Simulation summary

La2EuS4 (#122) was studied in HSE06, where its calculated band gap equals 1.78 eV.